Simulation summary

| crystal | symmetry | system | functional | Sr–P nearest-neighbour bond length for charge +1 [angstrom] | magnitude of the Sr displacement from its lattice site for defect charge +1 [angstrom] | Sr–P nearest-neighbour bond length for charge 0 [angstrom] | magnitude of the Sr displacement from its lattice site for defect charge 0 [angstrom] |
|---|---|---|---|---|---|---|---|
| zinc-blende AlP | F-43m | Sr on Al's site | DFT (r2SCAN) | 2.81 | 1.02 | 2.71 | 0.64 |